Simulation summary

Q: What does r2SCAN+rVV10 give for an O atom (bonded to 2 Si and Ti of the surface) of reacted W(CO)6 (split into C6O5W (on Si and Ti) and O (on Si and Ti)) on clean C54-TiSi2(001) (surface coverage 0.64 nm⁻²) (remark: the thin slab distorts; the surface is metastable, as it has a lower form; other products may be lower)?
A: The d_min(O_ads–Si_surf) is 1.77 angstrom, the longest O–Si bond length to the surface is 1.78 angstrom, the bond length between adsorbate O and surface Ti is 2.14 angstrom and the height above the topmost non-hydrogen atom of the adsorbate-free surface is 0.8 angstrom.

Q: What does r2SCAN+rVV10 give for an O atom (bonded to 2 Si of the surface) of adsorbed atomic O on a-Si3N4 carrying 4.3 F and 4.3 NH per square nanometre (surface coverage 0.86 nm⁻²) (remark: one small patch, and a learned potential made the glass; the surface is metastable, as it has a lower form; a bond of the surface opens)?
A: The d_min(O_ads–Si_surf) is 1.60 angstrom, the longest O–Si bond length to the surface is 1.61 angstrom and the height above the topmost non-hydrogen atom of the adsorbate-free surface is -3.0 angstrom.